Computed values

According to DFT-r2SCAN, an H atom (neighbours Ga at 1.58 Å (which has 2 O); nearest O at 2.60 and 2.69 Å) at an O vacancy holding one H (charge 0; as H on metal; the missing O was bonded to 3 Ga; nearest metals Ga at 1.8 Å, Ga at 2.1 Å, Ga at 2.3 Å, Ga at 3.2 Å and Ga at 3.3 Å) in amorphous indium gallium oxide with an atomic In:Ga ratio of 1:5 (remark: not checked against measurements; a learned potential made the glass; it may ionize in a larger cell; this form is never the stable one in HSE06) has a ¹H isotropic hyperfine coupling constant of 85.3 MHz, a ¹H hyperfine coupling tensor principal component (smallest in magnitude) of 82.8 MHz, an intermediate-magnitude principal value of the ¹H hyperfine tensor of 83.9 MHz and a ¹H A-tensor principal value (largest by absolute value) of 89.1 MHz.
At the HSE06 on r2SCAN geometries level, an H that isn't a hydroxyl's at an O vacancy holding one H (charge 0; with one electron trapped on metals) in amorphous gallium zinc oxide with an atomic Ga:Zn ratio of 2:1 (remark: not checked against measurements; a learned potential made the glass; such forms are almost never the stable ones; some sites may ionize in a larger cell) shows a ¹H hyperfine Fermi contact term (14-site average) of 47 MHz, an A_iso(¹H) (min. of 14 sites) of 1 MHz, a maximum isotropic hfc constant for ¹H (14 sites) of 138 MHz, a standard deviation (1σ) of the ¹H isotropic hyperfine coupling constant over 14 sites of 50 MHz, an isotropic ¹H hyperfine coupling (mean over the 6 sites where it's bonded to 2 Ga) of 75 MHz and an isotropic ¹H hyperfine coupling (mean over the 7 sites where it's bonded to 1 Ga and 1 Zn) of 24 MHz.
At the LAK on r2SCAN geometries level, an H atom (neighbours Zn at 1.59 Å (which has 3 O), Zn at 1.70 Å (3 O); nearest O at 2.48 and 2.75 Å) at an O vacancy holding one H (charge 0; as H on metal; the missing O was bonded to 3 In and 1 Zn; nearest metals Zn at 1.9 Å, In at 2.5 Å, Zn at 2.6 Å, In at 2.6 Å and In at 2.8 Å) in non-crystalline In–Ga–Zn oxide with [In]:[Ga]:[Zn] = 5:1:6 (remark: not checked against measurements; a learned potential made the glass; the structure isn't a minimum in HSE06; it may ionize in a larger cell; this form is never the stable one in HSE06) shows a ¹H isotropic hyperfine coupling constant of 10 MHz, a ¹H hyperfine coupling tensor principal component (smallest in magnitude) of 9.1 MHz, an intermediate-magnitude principal value of the ¹H hyperfine tensor of 9.5 MHz and a ¹H A-tensor principal value (largest by absolute value) of 11.4 MHz.
According to DFT-r2SCAN, an H that isn't a hydroxyl's at an O vacancy holding one H (charge 0; with one electron trapped on metals) in non-crystalline In–Ga–Zn oxide with [In]:[Ga]:[Zn] = 1:3:2 (remark: not checked against measurements; a learned potential made the glass; such forms are almost never the stable ones; some sites may ionize in a larger cell) has an isotropic ¹H hyperfine coupling (mean over the 6 sites where it's bonded to 1 Ga and 1 Zn) of 78 MHz.
At the DFT-r2SCAN level, an H atom (neighbours Zn at 1.58 Å (which has 3 O), Zn at 1.71 Å (4 O); nearest O at 2.51 and 2.73 Å) at an O vacancy holding one H (charge 0; as H on metal; the missing O was bonded to 1 Ga and 2 Zn; nearest metals Zn at 1.5 Å, Zn at 2.1 Å, Ga at 2.7 Å, Ga at 3.0 Å and Ga at 3.4 Å) in amorphous gallium zinc oxide with an atomic Ga:Zn ratio of 1:1 (remark: not checked against measurements; a learned potential made the glass; this form is never the stable one in HSE06) shows a ¹H isotropic hyperfine coupling constant of 11.5 MHz, a ¹H hyperfine coupling tensor principal component (smallest in magnitude) of 10.3 MHz, an intermediate-magnitude principal value of the ¹H hyperfine tensor of 10.8 MHz and a ¹H A-tensor principal value (largest by absolute value) of 13.3 MHz.
At the LAK on r2SCAN geometries level, an H atom (neighbours Zn at 1.83 Å (which has 4 O); nearest O at 2.16 and 2.39 Å) with the most spin in its sphere at interstitial H (charge 0; as H on metal; nearest metals Zn at 1.8 Å, Ga at 2.2 Å, Zn at 2.4 Å, Zn at 2.6 Å and Ga at 2.7 Å) in amorphous InGaZnO4 (cooled at 3 K/ps) (remark: a learned potential made the glass; this form is never the stable one in HSE06) shows a ¹H isotropic hyperfine coupling constant of 986 MHz, a ¹H hyperfine coupling tensor principal component (smallest in magnitude) of 982 MHz, an intermediate-magnitude principal value of the ¹H hyperfine tensor of 986 MHz and a ¹H A-tensor principal value (largest by absolute value) of 990 MHz.
According to LAK on r2SCAN geometries, an H atom (neighbours Ga at 1.60 Å (which has 3 O), Ga at 2.20 Å (3 O), In at 2.23 Å (4 O); nearest O at 2.65 and 2.69 Å) at an O vacancy holding one H (charge 0; as H on metal; the missing O was bonded to 1 In, 2 Ga and 1 Zn; nearest metals Ga at 1.7 Å, In at 1.8 Å, Ga at 2.1 Å, Zn at 2.6 Å and Zn at 3.6 Å) in amorphous In-Ga-Zn oxide (In:Ga:Zn = 1:2:1) (remark: not checked against measurements; a learned potential made the glass; this form is never the stable one in HSE06) has a ¹H isotropic hyperfine coupling constant of 105 MHz, a ¹H hyperfine coupling tensor principal component (smallest in magnitude) of 96.0 MHz, an intermediate-magnitude principal value of the ¹H hyperfine tensor of 98.0 MHz and a ¹H A-tensor principal value (largest by absolute value) of 121 MHz.
According to LAK on r2SCAN geometries, an H atom (neighbours Zn at 1.64 Å (which has 3 O), Zn at 1.73 Å (3 O); nearest O at 2.58 and 2.68 Å) at an O vacancy holding one H (charge 0; as H on metal; the missing O was bonded to 1 In and 3 Zn; nearest metals In at 1.9 Å, Zn at 1.9 Å, In at 2.4 Å, In at 2.6 Å and Zn at 3.2 Å) in amorphous indium zinc oxide with an atomic In:Zn ratio of 1:2 (remark: not checked against measurements; a learned potential made the glass; it may ionize in a larger cell; this form is never the stable one in HSE06) has a ¹H isotropic hyperfine coupling constant of 9 MHz, a ¹H hyperfine coupling tensor principal component (smallest in magnitude) of 8.0 MHz, an intermediate-magnitude principal value of the ¹H hyperfine tensor of 8.2 MHz and a ¹H A-tensor principal value (largest by absolute value) of 10.7 MHz.